amorphous InGaZnO4 generated with a cooling rate of 3 K/ps, Ga atom (bonded to 5 O at 1.88 to 2.18 Å), quenched sample no. 1, free of defects
functional: HSE06 on r²SCAN geometries
remark: such values missed their lab check; a learned potential made the glass; the sign means little, as η is near 1
nuclear quadrupole coupling constant C_Q of ⁷¹Ga: -17.1 MHz